Calculated properties

Compound	Space group	Theory	Result
CaScIn2	Fm-3m	r²SCAN	optical dielectric constant (real part, 633 nm) 6.7; imaginary relative permittivity (2nk) at 633 nm 21
BaTi2As2	I4/mmm	r²SCAN	number of electrons in occupied 5p states per Ba atom 6.0; Ba 5p-band center vs. E_F (occupied states) -14.07 eV; number of electrons in occupied 3d states per Ti atom 3.0; Ti 3d-band center vs. E_F (occupied states) -1.55 eV; number of electrons in occupied 4s states per As atom 1.7; As 4s-band center vs. E_F (occupied states) -11.11 eV